Simulation summary

When scandium cobalt oxide (ScCoO3) [P6_3/mmc] (at 3 GPa) is calculated with PW91, the magnetization M is 0.33 μB/atom.